Simulation summary

Crystal	Symmetry	Case	Functional	Remark	Result
Al<sub>3</sub>InP<sub>4</sub>	P-43m	(001) in-plane biaxial strain of +1%	GFN1-xTB (tight binding)	without LO-TO splitting	highest phonon wavenumber at q = 0 (without LO–TO splitting) 356 cm-1
Cu<sub>2</sub>Ag<sub>5</sub>In<sub>3</sub>	Pm	ε<sub>biax</sub> = +3% in the (001) plane, all other strains zero	GGA-PBE	-	average nearest-neighbour interatomic distance 2.775 Å; shortest center-to-vertex distance in the Ag coordination polyhedron 2.733 Å; maximum first-shell bond length around silver 3.482 Å